Calculated properties

With HSE06, we obtain for monoclinic U2CoS5 in C2/c (remark: doubtful) an atomic volume of 20 Å3/atom. Calculations on ZnGa2SnO6 in R3 with PBEsol yield a direction-averaged hole mass mh (harmonic mean) of 1.908 m0 and a median energy of optical transitions of 8.509 eV.